Calculated properties

a shorted capacitor of wurtzite AlN (0001) between IrAl(110) electrodes, 8 cation planes thick, CsCl-type IrAl strained to fit the film, abrupt single-domain model, polarized from bottom to top, with one N vacancy in the outermost layer at the bottom interface, one per 83 Å², neutral cell by r²SCAN+rVV10 (remark: not checked against measurements; the electrode is strained by up to 5.8%; an electrode reconstructed) → distance from the emptied site to the nearest N (after relaxation) 2.84 Å, distance from the emptied site to the nearest Ir (after relaxation) 1.49 Å, distance from the emptied site to the nearest Al (after relaxation) 1.63 Å